Simulation summary

Crystal & Case & Functional & Remark & 0/-1 CTL referenced to the 4H-SiC VBM [eV] \\
\hline
interstitial hydrogen near the interface of nitridated SiO$_2$ on 4H-polytype SiC(11$\bar{2}$0) & d = 2.3 Å from interface 1 into a-SiO$_2$, bonding: 1 N (q = +1), 1 Si (q = -1) & HISS & one site in one model; a metastable level in HSE06; its depth differs with its charge; the same calculation in HSE06 missed its lab check & 2.01 \\